Calculated properties

At the HSE06 on r²SCAN geometries level, an In atom (bonded to 6 O at 2.09 to 2.54 Å) (the lower in coupling of 2 such) in a-In2O3 (defect-free, quenched sample 5) (remark: such values missed their lab check, which had only other elements; a learned potential made the glass) shows a quadrupole coupling constant C_Q of ¹¹⁵In of 174 MHz.
According to BEEF-vdW on rev-vdW-DF2 geometries, an ordered monolayer of the amine C4H11N (R-NH2 → RNH2*, R = butyl) on clean Cu(110) (3.72 molecules per nm², 1 per cell) (remark: not checked against measurements; a thicker slab binds a little more weakly) has a monolayer formation energy per molecule from the uncoated substrate and the vapor (negative values favorable) of -0.72 eV.
At the PBEsol on r²SCAN geometries level, La migration by the vacancy mechanism in ZrSi2 (space group Cmcm) (on Si's site, paired with a vacancy of Si, axes c < a < b, rich limits set by the pure elements or spontaneous vacancies, ignoring other compounds) (remark: the same calculation in r2SCAN missed its lab check; diffusion in real samples may be far faster) shows an E_a for diffusion, equilibrium c_v, Zr-rich of -0.40 eV and an E_a for diffusion, equilibrium c_v, Si-rich of 0.74 eV.
At the LDA + Landauer transport level, the Mn-decorated Σ3(110) twist GB in bcc-Mo (substituting for Mo, 2.37 solute atoms per nm²) (remark: the same calculation in r2SCAN missed its lab check on pure metals' clean boundaries; the functionals differ widely on the added resistance; what a magnetic solute adds depends strongly on the functional; the functionals differ on the solute's moment; may not be converged) shows a specific resistance for spin-up electrons of 1.59 fΩ m² and a spin-down specific resistance of 1.58 fΩ m².
According to HSE06 at r²SCAN's lattice, N on O's site next to a vacancy of Sc in cubic Sc2O3 (space group Ia-3) (charge +4, C1 symmetry, local vibrational mode: the 2nd highest of 5 found about its light atoms) (remark: its lab check passed, but had no case like this) has a mode frequency (harmonic) of 1421 1/cm.
According to DD-RSH-CAM, Rh_In in InAl3P4 (space group #215) (an ordered alloy) has a nearest-neighbor Rh-P distance (charge state +2) of 2.27 angstrom, an off-center displacement of Rh (charge state +2) of 0.02 angstrom, a nearest-neighbor Rh-P distance (charge state +1) of 2.29 angstrom, an off-center displacement of Rh (charge state +1) of 0.08 angstrom, a nearest-neighbor Rh-P distance (charge state 0) of 2.33 angstrom and an off-center displacement of Rh (charge state 0) of 0.01 angstrom.
At the r²SCAN+rVV10 level, one N atom on freestanding h-BN monolayer with a 6-atom vacancy cluster (one hexagon) (where it lands) shows a vertical distance from the central plane of the sheet of 0.06 angstrom, a partial charge on N (Bader) of -0.71 e, a magnetic moment in the PAW sphere of N of 0.52 μ_B, a shortest distance from the guest N to the sheet's N of 1.41 Å, a distance from the guest N to the nearest B atom in the sheet of 1.61 angstrom and a maximum displacement magnitude u_max among sheet atoms of 0.47 angstrom.
According to DD-RSH-CAM, Ar_i in zinc blende BAs has a nearest-neighbor Ar-B distance (charge state +1) of 1.87 angstrom and a nearest-neighbor Ar-B distance (charge state 0) of 1.83 angstrom.
At the transition-state theory on r²SCAN+rVV10 level, the reaction Hf-N + H2 → Hf-H + H-N of one molecule with one Hf-N bond in Hf2Si2O5N2 (amorphous) (at one 2.22 Å bond picked as typical, with the attacked Hf bonded to 3 O and 4 N, and the leaving N to 4 Hf at angles of 94°, 112° and 113° to the bond) (remark: not checked against measurements; a learned potential made the glass; other bonds change too; the search is unsure in glasses with a metal; the attacked bond doesn't fully break; includes a lasting rearrangement of the glass; no tunnelling or back reaction) shows a reaction rate per bond at 400 °C in equilibrium with a gas reservoir at 1 bar (log10 of the value in s⁻¹) of -6.9 and a reaction rate per bond at 900 °C in equilibrium with a gas reservoir at 1 bar (log10 of the value in s⁻¹) of -1.2.
According to r2SCAN, a Zn atom (bonded to 4 O; 3.24 Å from the defect) at interstitial H (charge -1; as a hydroxyl; nearest metals Zn at 2.4 Å, Ga at 2.4 Å, Zn at 2.4 Å, Zn at 2.7 Å and Ga at 3.1 Å) in In-Ga-Zn oxide (amorphous, 2:1:3 metal atomic ratio) (remark: not checked against measurements; a learned potential made the glass; it may ionize in a larger cell; metals trap two of the electrons, and in HSE06 such forms are almost never as stable as charge +1; without the cell's charged background, about 0.2 eV higher per unit of positive charge; with the core hole its sign may differ) has an initial-state contribution to the Zn 1s binding energy shift from the average over Zn atoms in the defect-free film of -0.25 eV and a change in the atom's initial-state Zn 1s binding energy on introducing the defect of -0.02 eV.
According to r²SCAN+rVV10, the etch step (*Si)2(*SiH)SiH → the surface without it + SiH2(g) (SiH2 leaving, with its neighbour's H) on Si(100)-(2×1), with one H on each dimer atom (1.18 nm² cell) (remark: for the first to leave a perfect terrace) has a Δμ per cell along the outward normal (final minus initial surface, any gaseous product removed) of -0.07 e Å.
At the r2SCAN level, an H atom (neighbours Ga at 1.63 Å (which has 3 O), Ga at 1.83 Å (4 O); nearest O at 2.41 and 2.46 Å) at interstitial H (charge -1; as H on metal; nearest metals Ga at 1.6 Å, Ga at 1.8 Å, Ga at 3.3 Å, Ga at 3.3 Å and Ga at 3.4 Å) in a-Ga2O3 (remark: such values missed their lab check, which had only other elements; a learned potential made the glass; usually not the lowest form at this charge) shows an electric quadrupole coupling constant C_Q of the ²H nucleus of 0.080 MHz and an EFG tensor asymmetry of 0.20.
According to LAK on r²SCAN geometries, an In atom (with a share of the trapped electrons; neighbours O at 2.18, 2.20, 2.27 and 2.33 Å; nearest metal Ga at 2.60 Å; 2.45 Å from the defect) at interstitial H (charge -1; as a hydroxyl; nearest metals In at 2.4 Å, Ga at 2.6 Å, In at 2.8 Å, Ga at 3.1 Å and Ga at 3.3 Å) in a-In-Ga-O (cation ratio In:Ga = 1:1) (remark: such values missed their lab check, which had only other elements; a learned potential made the glass; metals trap two of the electrons, and in HSE06 such forms are almost never as stable as charge +1; the sign means little, as η is near 1) has a quadrupole coupling constant C_Q of ¹¹⁵In of -336 MHz and an EFG tensor asymmetry of 0.85.
At the HSE06 level, interstitial O next to interstitial O in cubic Y2O3 (space group Ia-3) (charge +1, spin 1/2, about C1 symmetry, nucleus: O with 1 O at 1.32 Å and 2 Y at 2.30 to 2.32 Å, part of the defect and with the most spin) shows a net p-electron spin within the atom's projector augmented-wave sphere of 0.462 electrons.
According to PBEsol ΔSCF on r²SCAN+rVV10 geometries, a Si atom (in Cl3Si; bonded to 3 Cl, and to Si of the surface) of the adsorbed product of the step SiCl3* → SiCl2* + Cl* (earlier: Si2Cl6 dissociates at its bond to SiCl3; SiCl3 = trichlorosilyl) on bare β-Si3N4(0001) (coverage 0.67 per nm²) (remark: not checked against measurements; the surface is metastable, as it has a lower form; the product may have lower forms) has a chemical shift ΔE_b of the silicon 2p3/2 binding energy relative to silicon bonded to 3 chlorine atoms and to silicon in Si2Cl6 vapour of -1.57 eV.
According to PBEsol, wurtzite AlN alloyed with Ca and Ti at 16.7% and 16.7% of the cation sites, respectively ((0001) film at +3% biaxial strain, one quasi-random Al32Ca8Ti8N48 cell, lowest unconstrained path found for polarization reversal in 48 formula units) (remark: not checked against measurements) has an activation barrier for ferroelectric switching of 36.2 meV per formula unit.
According to r²SCAN+rVV10, a freestanding (111)-oriented Hf0.5Zr0.5O2 thin film 5 cation layers thick, cut from the ferroelectric orthorhombic Pca2_1 phase (polar axis c, Hf and Zr in alternate planes, with 2 × (OH⁻ added on the positive face and H⁺ added on the negative face) per 45 Å² cell) (remark: not checked against measurements; sensitive to the arrangement of H; the k-mesh can miss a band edge) has a χ (bulk CBM, P⁻ surface) of 1.09 eV.
According to r²SCAN on r²SCAN+rVV10 geometries, a freestanding (100)-oriented ZrO2 thin film 6 cation layers thick, cut from the ferroelectric orthorhombic Pca2_1 phase (polar axis c, with 1 HCl taken up on each face per 26 Å² cell) (remark: not checked against measurements; the bare film is only metastable) has a binding energy per adsorbed HCl relative to the pristine film (negative for favorable binding) of -1.497 eV.
At the LAK on r²SCAN geometries level, an O atom (bonded to 1 In, 1 Ga and 1 Zn; 2.93 Å from the defect) at an O vacancy with one H 2.7 Å away (charge -1; as H on metal; the missing O was bonded to 1 In, 1 Ga and 1 Zn; the metals nearest to the vacant site are Zn at 1.8 Å, In at 1.8 Å, In at 2.8 Å, In at 2.9 Å and Ga at 3.1 Å) in amorphous In-Ga-Zn oxide (In:Ga:Zn = 4:2:3) (remark: such values missed their lab check; a learned potential made the glass; metals trap two of the electrons, and in HSE06 such forms are almost never as stable as charge +1) shows a ¹⁷O C_Q of 5.58 MHz.
At the LAK on r²SCAN geometries level, a Zn atom (bonded to 5 O; 3.91 Å from the defect) at an O vacancy holding one H (charge -1; as H on metal; the missing O was bonded to 2 In, 1 Ga and 1 Zn; nearest metals Zn at 1.8 Å, Ga at 2.0 Å, In at 2.2 Å, In at 2.6 Å and In at 3.3 Å) in amorphous In-Ga-Zn oxide (In:Ga:Zn = 3:2:1) (remark: such values missed their lab check; a learned potential made the glass; it may ionize in a larger cell; metals trap two of the electrons, and in HSE06 such forms are almost never as stable as charge +1; includes a lasting rearrangement of the glass) shows a ⁶⁷Zn quadrupolar coupling constant C_Q of -10.9 MHz.
According to r²SCAN+rVV10, an isolated Al adatom on Al(111) with 0.25 ML of Bi substituted into the surface layer (remark: the adatom is metastable, as it's lower once it enters or rearranges the surface; the added element's arrangement is assumed) has a place-exchange energy with a surface atom of -1.055 eV.
At the HSE06 on r²SCAN geometries level, an O atom (bonded to 3 Ga; 3.01 Å from the defect) at an O vacancy (charge 0; the missing O was bonded to 2 Ga and 1 Zn; nearest metals Zn at 1.6 Å, Ga at 1.7 Å, Ga at 1.7 Å, Ga at 3.2 Å and Ga at 3.7 Å) in amorphous Ga-Zn oxide (Ga:Zn = 5:1) (remark: such values missed their lab check; a learned potential made the glass) shows a ¹⁷O C_Q of 6.61 MHz.
At the CCSD(T)//ωB97X-D3(BJ) level, the gas-phase dissociative electron attachment e⁻ + Ru(MeCp)H → Ru(MeCp) + H⁻ (remark: not checked against measurements; some of this molecule's thresholds have a large triples correction) shows a thermochemical threshold E_th(0 K) of 2.61 eV.
According to HSE06 on r²SCAN geometries, an O atom (bonded to 1 In and 2 Ga at 1.85 to 2.13 Å) in amorphous In-Ga-Zn oxide (In:Ga:Zn = 2:3:1) (defect-free, quenched sample 8) (remark: such values missed their lab check; a learned potential made the glass) has a ¹⁷O C_Q of 5.48 MHz.